trigonal Co₇CuTa₃W [P3m1, No. 156]; r2SCAN (remark: doubtful: it includes the strain energy of another functional's geometry); formation enthalpy -0.02 eV/atom
tetragonal GeMo₃Si₅ [I4mm, No. 107]; HSE06 (remark: doubtful: it includes the strain energy of another functional's geometry); formation enthalpy -0.48 eV/atom
Ca4Se3 [R-3m]; PET-OMat-S (machine-learned potential); formation enthalpy -1.68 eV/atom
WAlS4 [Cmmm]; LDA (remark: doubtful: it includes the strain energy of another functional's geometry); formation enthalpy -0.72 eV/atom
rhombohedral GePb₅Sn₄ [R3m, No. 160]; LDA; formation enthalpy 0.20 eV/atom
triclinic C₁₄H₁₄N₄S₆ [P1̄, No. 2]; N12 (remark: doubtful: it includes the strain energy of another functional's geometry); formation enthalpy -0.02 eV/atom
monoclinic HfMg₂O₄ [C2/m, No. 12]; PBEsol; formation enthalpy -3.10 eV/atom
tetragonal CoNi₂Ta [P4/mmm, No. 123]; BLYP; formation enthalpy -0.31 eV/atom
trigonal AsBiHg₃Na₂Rb [P3m1, No. 156]; r2SCAN; formation enthalpy -0.23 eV/atom
alpha-gallium(III) oxide; WC (remark: doubtful: it includes the strain energy of another functional's geometry); formation enthalpy -1.91 eV/atom [experiment: Ga2O3 (C2/m): formation enthalpy = -1083.3 kJ/mol (298 K)]
CrIn [P4/nmm]; r2SCAN (remark: not the ground state; doubtful); formation enthalpy 0.45 eV/atom
trigonal BiO₆PPb [P312, No. 149]; SevenNet-0 (machine-learned potential); formation enthalpy -1.31 eV/atom
tetragonal AlCu₂Ti [P4/mmm, No. 123]; RPA@PBEsol (remark: doubtful: it includes the strain energy of another functional's geometry); formation enthalpy -0.20 eV/atom
rhombohedral AlIn₆P₂Sb₅ [R3m, No. 160]; r2SCAN; formation enthalpy -0.24 eV/atom
tetragonal calcium indate [I4/mmm, No. 139]; LDA (remark: doubtful: it includes the strain energy of another functional's geometry); formation enthalpy -2.14 eV/atom
orthorhombic Ge₃Sn₂Te₅ [Immm, No. 71]; r2SCAN; formation enthalpy -0.09 eV/atom